Simulation summary

- Ga5AlAs6 (P3m1), In substituting for Ga (site 2 of 5), 1 in 15: GGA-PBEsol calculated widest gap near the Fermi level 0.412 eV, calculated gap between filled and empty levels 0.412 eV
- Al4As3Sb (Pmm2), neutral As-on-Sb antisite, 32-atom cell: PBE0@PBE calculated widest gap near the Fermi level 2.338 eV, calculated gap between filled and empty levels 2.338 eV
- Sb$_{2}$STe$_{2}$ (P1), neutral tellurium antisite on the sulfur site (site 1 of 3), periodic cell with 30 atoms: PBE+D3(BJ) calculated widest gap near the Fermi level 0.208 eV, calculated gap between filled and empty levels 0.208 eV
- Sc$_{3}$InAlN$_{5}$ (R3m), neutral aluminum antisite on the scandium site (site 3 of 3), periodic cell with 30 atoms: r2SCANh calculated widest gap near the Fermi level 2.316 eV, calculated gap between filled and empty levels 2.316 eV
- MgPb3O4 (P4mm), neutral O vacancy (4-fold site), 32-atom cell: rev-vdW-DF2 calculated widest gap near the Fermi level 1.012 eV, calculated gap between filled and empty levels 0.532 eV
- tetragonal bismuthyl bromide (P4/nmm), neutral interstitial hydrogen, periodic cell with 24 atoms: rVV10 calculated widest gap near the Fermi level 1.970 eV, calculated gap between filled and empty levels 0.000 eV [observed: undoped BiOBr (P4/nmm): band gap = 2.87 eV]
- SiGe (P1): GFN1-xTB (tight binding) calculated widest gap near the Fermi level 0.230 eV, calculated gap between filled and empty levels 0.230 eV [observed: Si0.5Ge0.5 (alloy, amorphous): optical gap = 1.45 eV (film, hydrogenated a-Si,Ge:H, about 50 at.% Ge, glow discharge, Tauc plot)]
- Hf$_{2}$GeSiO$_{8}$ (I$\bar{4}$m2), neutral interstitial oxygen, periodic cell with 48 atoms: GGA-PBEsol calculated widest gap near the Fermi level 4.092 eV, calculated gap between filled and empty levels 4.092 eV